Calculated properties

* ZnCdLi2Sb2 (R3m, #160): rSCAN (remark: doubtful: it includes the strain energy of another functional's geometry) energy of formation -0.4 eV per atom
* YGa3N4 (I-42m): optB88-vdW energy of formation -0.9 eV per atom
* GaPOS3 (P1, #1): SevenNet-0 (machine-learned potential) energy of formation -0.8 eV per atom
* Pd4AgAl5 (P4/mmm): r2SCAN+rVV10 energy of formation -0.7 eV per atom
* Ir2RuW (Cmcm, #63): optB88-vdW (remark: doubtful: it includes the strain energy of another functional's geometry) energy of formation -0.3 eV per atom
* hexagonal Pd2Ge (P-62m, #189): PET-OMat-S (machine-learned potential) energy of formation -0.5 eV per atom
* GaAl3Sc4O12 (P-1, #2): DFT-HSE06 (remark: doubtful: it includes the strain energy of another functional's geometry) energy of formation -3.3 eV per atom
* TaScSrBaO6 (Cm, #8): MACE-MPA-0+D3(BJ) (machine-learned potential) energy of formation -3.4 eV per atom
* SnNa2GeTe4 (Fmm2, #42): DFT-r2SCAN energy of formation -0.5 eV per atom
* SrGeS2 (R-3m): PET-OMat-S (machine-learned potential) energy of formation -1.1 eV per atom
* Na2RbCsS2 (P4mm, #99): DFT (LDA) energy of formation -1.2 eV per atom
* Sr2WO5 (C2/c): DFT-r2SCAN energy of formation -2.9 eV per atom
* InIr2Zr (P4/mmm, #123): LAK energy of formation -0.7 eV per atom
* SiSb2S4 (R-3m): rev-vdW-DF2 energy of formation -0.3 eV per atom
* Co4RhNb (F-43m, #216): MS1 (remark: doubtful: it includes the strain energy of another functional's geometry) energy of formation -0.2 eV per atom
* PbTi2Zr2P (I4mm, #107): MACE-MPA-0 (machine-learned potential) energy of formation -0.6 eV per atom